crystal & symmetry & system & measured & theory & remark & result \\
\hline
SSe$_{5}$Te$_{2}$Ti$_{3}$W & P3m1, trigonal & - & - & rSCAN & - & density of states within about 0.4 eV of the Fermi energy 0.412 states/eV per atom \\
N$_{2}$TaV & Pmm2, orthorhombic & - & - & PBEsol & - & density of states within about 0.4 eV of the Fermi energy 0.141 states/eV per atom \\
RuIr6 & C2/m & neutral Ir vacancy (next to 9 Ir and 3 Ru), 28-atom cell & - & PBEsol & - & density of states within about 0.4 eV of the Fermi energy 0.957 states/eV per atom \\
fluorite-type cobalt disilicide & - & As$_{Si}$ defect, 1 in every 16 substituted & - & r²SCAN & - & density of states within about 0.4 eV of the Fermi energy 0.290 states/eV per atom \\
Se$_{10}$Sn$_{3}$Ti$_{2}$ & C2/m, monoclinic & - & - & r2SCAN+rVV10 & - & density of states within about 0.4 eV of the Fermi energy 0.214 states/eV per atom \\
Ca2InN & P21/m & O substituting for N, 1 in 8 & - & r²SCAN & - & density of states within about 0.4 eV of the Fermi energy 0.207 states/eV per atom \\
Ru2FeSi & Fm-3m & - & ordered moment = 3.7 μB (Heusler, L21/B2, for Fe, 4.2 K) & PBE & - & density of states within about 0.4 eV of the Fermi energy 0.684 states/eV per atom; spin polarization near the Fermi level 28.33 %; maximum atom-resolved spin moment 2.998 μ_B \\
Se$_{4}$TaW & - & Fe$_{Ta}$ defect in a sheet, 1 in every 6 substituted & - & PBE & doubtful & density of states within about 0.4 eV of the Fermi energy 0.323 states/eV per atom \\
CN$_{4}$Nb$_{4}$W & P3m1, trigonal & - & - & PBE & - & density of states within about 0.4 eV of the Fermi energy 0.217 states/eV per atom \\
CoFe$_{7}$ & Im-3m, cubic & - & - & PBEsol & - & density of states within about 0.4 eV of the Fermi energy 0.853 states/eV per atom; spin polarization near the Fermi level 22.63 %; maximum atom-resolved spin moment 2.352 μ_B \\
S$_{2}$Se$_{2}$TiZr & P3m1, trigonal & - & - & GFN1-xTB (tight binding) & - & density of states within about 0.4 eV of the Fermi energy 0.637 states/eV per atom \\
Ga$_{3}$Nb & Fmmm, orthorhombic & - & - & WC & - & density of states within about 0.4 eV of the Fermi energy 0.215 states/eV per atom \\
Ga$_{6}$N$_{5}$P & P3m1, trigonal & neutral V$_{N}$ defect (site 1 of 5), 36 atoms per supercell & - & r²SCAN & - & density of states within about 0.4 eV of the Fermi energy 0.104 states/eV per atom \\
ZnZr$_{2}$ & I4/mmm, tetragonal & neutral N$_{i}$ defect, 27 atoms per supercell & - & LDA & - & density of states within about 0.4 eV of the Fermi energy 0.902 states/eV per atom \\
CuLi$_{2}$S$_{2}$ & P-4m2, tetragonal & neutral V$_{S}$ defect, biaxial ε$_{∥}$ = -1.5%, (001) plane in the ordered lattice's basis, cell size 30 atoms & - & PBE+D3(BJ) & - & density of states within about 0.4 eV of the Fermi energy 0.421 states/eV per atom \\
pyrite-type gold diantimonide & - & Pt$_{Au}$ defect, 1 in every 8 substituted & - & PBEsol & - & density of states within about 0.4 eV of the Fermi energy 0.421 states/eV per atom \\
cobalt aluminide & R-3m, rhombohedral & Ru$_{Co}$ defect, 1 in every 16 substituted & - & PBE & - & density of states within about 0.4 eV of the Fermi energy 0.906 states/eV per atom; spin polarization near the Fermi level -23.86 %; maximum atom-resolved spin moment 0.696 μ_B \\
PdSbTe & P213 & Co substituting for Pd, 1 in 8 & - & PBE & - & density of states within about 0.4 eV of the Fermi energy 0.476 states/eV per atom \\
IrPtSi$_{2}$ & Pmn2$_{1}$, orthorhombic & - & - & WC & - & density of states within about 0.4 eV of the Fermi energy 0.149 states/eV per atom \\
HfN$_{3}$Ti$_{2}$ & P2/m, monoclinic & O$_{N}$ defect (site 4 of 4), 1 in every 12 substituted & - & r2SCAN+rVV10 & - & density of states within about 0.4 eV of the Fermi energy 0.397 states/eV per atom \\
PdPtSi & I-4m2, tetragonal & neutral Pd$_{Si}$ defect, 24 atoms per supercell & - & PBEsol & - & density of states within about 0.4 eV of the Fermi energy 0.383 states/eV per atom \\
ordered InP$_{0.2}$Sb$_{0.8}$ & R3m, rhombohedral & Ge$_{Sb}$ defect (site 4 of 4), 1 in every 12 substituted & - & PBEsol & doubtful: it relaxed to a cell whose proportions differ from the given one's by over 8% & density of states within about 0.4 eV of the Fermi energy 0.137 states/eV per atom \\
LaRhSi$_{3}$ & I4mm, tetragonal & Ga$_{Si}$ defect (5-fold site), 1 in every 15 substituted & - & PBEsol & doubtful: the average over energy may be far from the value at the Fermi level itself, and can even change the other way & density of states within about 0.4 eV of the Fermi energy 0.330 states/eV per atom \\
C$_{3}$MoSi$_{2}$ & P3m1, trigonal & neutral V$_{Mo}$ defect (site 1 of 2), 48 atoms per supercell & - & revPBE & - & density of states within about 0.4 eV of the Fermi energy 0.295 states/eV per atom \\
C$_{4}$HfTa$_{3}$ & Pm-3m, cubic & - & - & r2SCAN+D3(BJ)-ATM & doubtful & density of states within about 0.4 eV of the Fermi energy 0.308 states/eV per atom \\
HfNZr & Pmn2$_{1}$, orthorhombic & neutral V$_{Zr}$ defect, 24 atoms per supercell & - & r²SCAN & - & density of states within about 0.4 eV of the Fermi energy 0.511 states/eV per atom \\
R8 germanium & R-3, rhombohedral & Al$_{Ge}$ defect (site 1 of 2), 1 in every 32 substituted & - & GFN1-xTB (tight binding) & - & density of states within about 0.4 eV of the Fermi energy 0.222 states/eV per atom \\
α-tungsten disilicide & - & neutral V$_{W}$ defect, 27 atoms per supercell & - & RPBE & - & density of states within about 0.4 eV of the Fermi energy 0.155 states/eV per atom \\
HfSe$_{4}$Ta & - & Bi$_{Se}$ defect (next to 2 Hf and 1 Ta) in a sheet, 4.17% Bi substitution & - & LDA & - & density of states within about 0.4 eV of the Fermi energy 0.363 states/eV per atom \\
beta-tin Si & I41/amd & neutral Si interstitial, 32-atom cell & - & PBEsol & - & density of states within about 0.4 eV of the Fermi energy 0.354 states/eV per atom \\
Sc2PCl3 & P4/mmm & - & - & AM05 & doubtful & density of states within about 0.4 eV of the Fermi energy 0.292 states/eV per atom \\
AsIn$_{2}$N & R3m, rhombohedral & Cd$_{In}$ defect (3-fold site), ε$_{biaxial}$ = -2%, strain plane (0001) in the ordered-cell basis, Cd doping level 12.5% & - & r2SCAN+SOC & - & density of states within about 0.4 eV of the Fermi energy 0.158 states/eV per atom \\